formula	space group	system	theory	remark	result
amorphous InGaZnO4 with 6.9 OH per nm²	-	surface Zn atom (bonded to 4 O; 2.6 Å below the adsorbate-free surface's top heavy atom) beside the adsorbed product of the step O-ZrCl3* + H2O → O-ZrCl2(OH)* + HCl (earlier: ZrCl4 binds at O-H and loses Cl as HCl), coverage 0.86 per nm²	PBEsol ΔSCF on r²SCAN+rVV10 geometries	its lab check passed, but had no case like this; one small patch, and a learned potential made the glass; the surface is metastable, as it has a lower form; the product may have lower forms	Zn 2p3/2 binding energy shift relative to the substrate peak 0.02 eV
otherwise H-terminated 4H-SiC(000-1) with bilayer steps	-	reaction SiH3* + H* → SiH2* + H2(g) (elimination from an adsorbed fragment; the group's H leaves with the other site's H) at an atom of a step's edge and the lower terrace's nearest (Si-SiH3 and C-H), lateral cell area of 2.62 nm²	ωB97M-V//r²SCAN+rVV10	not checked against measurements	activation energy 3.35 eV; reverse activation energy from the adsorbed products 2.53 eV
amorphous indium gallium zinc oxide with an atomic ratio of In:Ga:Zn = 4:1:1	-	O atom (bonded to 4 In; 3.47 Å from the defect) at interstitial H (charge +1; as a hydroxyl; nearest metals In at 2.4 Å, In at 2.8 Å, In at 2.8 Å, In at 2.9 Å and Ga at 3.0 Å)	LAK on r²SCAN geometries	such values missed their lab check; a learned potential made the glass	oxygen-17 quadrupolar coupling C_Q -1.72 MHz
MoOI2(ads) on Mo5Si3(110) with Si termination	-	-	detailed balance with unit sticking on r²SCAN+rVV10//rev-vdW-DF2	the same calculation in rev-vdW-DF2 missed its lab check on binding energies	log10(kd/s⁻¹) for desorption at 200 °C -32.0; log10(kd/s⁻¹) for desorption at 300 °C -23.0; log10(kd/s⁻¹) for desorption at 400 °C -16.7
the reaction SiOC(CF3)(CHC(CF3)(O))* → hfac* + Si* on Ir(111)	-	hfac: hexafluoroacetylacetonate	harmonic transition-state theory on optB88-vdW//rev-vdW-DF2	the same calculation in rev-vdW-DF2 missed its lab check on barriers	log10(kf/s⁻¹) at 200 °C 6.5; log10(kf/s⁻¹) at 300 °C 7.7; log10(kf/s⁻¹) at 400 °C 8.5; lg(k_rev/s⁻¹) at 300 °C, site-normalised, unit coverages 10.6
gaseous Mo(NH3)	-	name: amminemolybdenum	ωB97X-D3(BJ)	a ground state's spin is unsure	ZPE 1.001 eV; ω_min (harmonic) 214 cm-1; highest harmonic frequency 3617 cm-1
H_i in a-In-Ga-Zn-O (In:Ga:Zn = 3:2:1)	-	N = 174 atoms, sample 8	HISS + transition-state theory with r²SCAN prefactors	a learned potential made the glass; the activation energy is too high, to judge by measurements	Ea(D) of the defect (q = +1, 100–400 °C) 1.07 eV; log10 of the diffusion prefactor in cm²/s (charge +1, 100 to 400 °C) -2.1
Mo	Im-3m	native Mo interstitial, two Mo atoms sharing one Mo site, pair axis roughly ∥ ⟨22-1⟩	r2SCAN	-	point-defect relaxation volume from a 108-site supercell calculation 24.3 Å3; formation vibrational entropy 10.9 k_B; net atomic charge of interstitial Mo from Bader analysis -0.22 e
Al_4 on TiN(111):NH, with NH in all sites of the next N layer	-	lowest-energy isomer identified, without surface reaction	r²SCAN+rVV10	this method missed its lab check; an idealized termination	average adatom–adatom binding energy per atom of the cluster, isolated-adatom reference (positive = attractive) -0.20 eV; E_detach (one atom to an isolated adatom) 0.03 eV; energy per atom relative to the bulk metal 0.38 eV; per-atom atomization energy of the supported cluster, to free atoms and the bare surface 3.36 eV; energy required to break up into separate 2- and 2-atom clusters on the surface -0.14 eV
bare Cu(111)	-	S atom (bonded to 3 Cu of the surface) of reacted COS (split into CO (on Cu) and S (on Cu)), coverage 1.14 per nm²	RPBE ΔSCF on r²SCAN+rVV10 geometries	not checked against measurements; other products may be lower	S 2p3/2 core-level shift (CLS) from S bound to C in gas-phase COS after conversion to the vacuum scale by adding the adsorbate-free surface's work function -5.24 eV
gaseous RuMeF3	-	name: trifluoro(methyl)ruthenium	r²SCAN-D4//ωB97X-D3(BJ)	not checked against measurements; a ground state's spin is unsure	vertical ionization potential 9.65 eV; electron affinity (vertical) 1.73 eV; EA_adiab 2.96 eV
the aqueous conversion of [Sn(HPO4)(OH)4(H2O)]²⁻ (octahedral, singlet, ligand bound by 1 phosphoryl O, protonated at phosphoryl O) to [Sn(HPO4)(OH)4]²⁻ (octahedral, singlet, ligand bound by 2 phosphoryl O, protonated at phosphoryl O)	-	balanced by liquid water; ligand, in any protonation state: phosphate	ωB97M-V/SMD//B3LYP-D4 with no outer waters	not checked against measurements	standard Gibbs free energy change at 25 °C 3.4 kJ/mol
the reaction SiF* → F* + Si* on W(110)	-	-	r²SCAN+rVV10//rev-vdW-DF2	the same calculation in rev-vdW-DF2 missed its lab check	activation energy (Ea) relative to the adsorbed reactant state 1.12 eV
α-cristobalite SiO2(101) with 4.9 single silanols per nm²	-	Ta atom (bonded to 5 Cl, and to O of the surface) of intact adsorbed TaCl5, coverage 0.61 per nm²	HSE06 ΔSCF on r²SCAN+rVV10 geometries	not checked against measurements; less sure for a transition metal in a compound	Ta 4f7/2 binding energy shift relative to Ta bonded to 5 Cl in gas-phase TaCl5 -0.77 eV
H_i in a-In-Ga-Zn-O (In:Ga:Zn = 1:3:2)	-	N = 168 atoms, sample 6	HSE06 (relaxed in HSE06) + transition-state theory with r²SCAN prefactors	a learned potential made the glass; the activation energy is too high, to judge by measurements	log10 D (cm²/s) at 100 °C, EF at the CBM, with trapping in charge state -1 -16.0; log10 D (cm²/s) at 200 °C, EF at the CBM, with trapping in charge state -1 -12.7; log10 D (cm²/s) at 300 °C, EF at the CBM, with trapping in charge state -1 -10.6; log10 D (cm²/s) at 400 °C, EF at the CBM, with trapping in charge state -1 -9.2
HfO2	Pca21	Ta-for-Hf substitution, net spin moment: 0 μB for charge -3, 1 μB for charge -4	HISS	this method missed its lab check	transition level (3−/4−) above Ev 6.27 eV; transition level (3−/4−) below Ec 0.70 eV